compound & space group & theory & result \\
\hline
PbCsPSe$_4$ & P2$_1$/m & r2SCAN+rVV10 & ΔE$_f$ -0.7 eV atom⁻¹ \\
GaMnMg$_2$N$_4$ & Pmn2$_1$ & r2SCAN meta-GGA & 2p orbital population per N atom (occupied states) 4.5; occupied N 2p band center relative to the valence band maximum -3.56 eV \\